hexagonal BaCoPd4 (P-6m2) by GGA-PBEsol → magnetic moment 0.00 μB per atom